DFT results

CoIrCr in P21/m
functional: r2SCAN
Co–neighbour distance averaged over the 12 closest atoms: 2.549 Å